Simulation summary

[PBE] HfTiN2 [P4/mmm]: lowest optical-branch frequency at the BZ center (negative for an imaginary mode) = 203.4 cm-1
[MACE-MPA-0 (machine-learned potential)] Ba2NbSnO6 [P4/mmm, tetragonal]: lowest optical-branch frequency at the BZ center (negative for an imaginary mode) = 72.45 cm-1
[PBEsol] rutile TiO2: lowest optical-branch frequency at the BZ center (negative for an imaginary mode) = 89.27 cm-1
[Stillinger-Weber (force field)] ordered Hg0.5Zn0.5Te [P-4m2, tetragonal], -3% isotropic strain within the (110) plane: lowest optical-branch frequency at the BZ center (negative for an imaginary mode) = 65.53 cm-1
[PBEsol] Pt2Al3 [P-3m1, trigonal], -1.6% isotropic strain within the (0001) plane: lowest optical-branch frequency at the BZ center (negative for an imaginary mode) = 115.3 cm-1
[optB88-vdW] NbSe2, sheet, in-plane uniaxial ε = +1.5%, ⊥ shortest lattice translation, other dimensions kept constant: lowest optical-branch frequency at the BZ center (negative for an imaginary mode) = 120.6 cm-1
[LDA] ordered Ge0.25Si0.75 [P3m1, trigonal], +2% isotropic strain within the (10-10) plane: lowest optical-branch frequency at the BZ center (negative for an imaginary mode) = 88.01 cm-1
[PET-OMat-S (machine-learned potential)] MnRhAsBi [P3m1, trigonal]: lowest optical-branch frequency at the BZ center (negative for an imaginary mode) = 118.0 cm-1
[r2SCAN] NaLi2Bi3S6 [C2/m, monoclinic], +3% isotropic strain within the (010) plane: lowest optical-branch frequency at the BZ center (negative for an imaginary mode) = -97.22 cm-1, average high-frequency dielectric constant = 8.039, n_avg (long-wavelength limit, mean over directions) = 2.835
[MACE-MPA-0 (machine-learned potential)] Zn2HgS2Se [P3m1]: lowest optical-branch frequency at the BZ center (negative for an imaginary mode) = 32.75 cm-1
[vdW-DF-C09] α-Ti, -0.8% isotropic strain within the (0001) plane: lowest optical-branch frequency at the BZ center (negative for an imaginary mode) = 123.3 cm-1
[revPBE] WTe2, sheet: lowest optical-branch frequency at the BZ center (negative for an imaginary mode) = 117.3 cm-1
[PET-OMat-S (machine-learned potential)] SrCaHfBiO6 [F-43m]: lowest optical-branch frequency at the BZ center (negative for an imaginary mode) = -216.8 cm-1
[PBE] elpasolite K2NaFeF6, same cell size and shape as Rb2NaFeF6: lowest optical-branch frequency at the BZ center (negative for an imaginary mode) = -49.36 cm-1
[PET-OMat-S (machine-learned potential)] HgAs2O6 [P-31m]: lowest optical-branch frequency at the BZ center (negative for an imaginary mode) = 94.63 cm-1
[SevenNet-0 (machine-learned potential)] NbMoRh6 [P-6m2]: lowest optical-branch frequency at the BZ center (negative for an imaginary mode) = 34.30 cm-1